Task: estimate the PET-MAD-S 1.6 (machine-learned potential) result for In2GaAlSb2As2 (space group P-4m2) (4 + 4 superlattice).
Answer: C44 35.29 GPa, Voigt-Reuss-Hill Poisson ratio ν_VRH 0.278, Vickers hardness HV from an empirical formula 4.137 GPa, polycrystalline longitudinal sound velocity 4.135 km/s, isotropic aggregate VS 2.292 km/s and elastic-constant Debye temperature TD 248.4 K

Q: What does PBEsol give for trigonal AlBiGaSb (space group P3m1) (1/1 SL)?
A: The C44 is 19.79 GPa and the highest Γ-point phonon frequency of the simulation cell is 309.2 cm-1.